Compound, Space group, Method, Fermi-level DOS including spin-orbit effects [per eV per atom]
La4CoSb (lanthanum cobalt antimonide), "P21/m, #11", DFT (r2SCAN), 0.66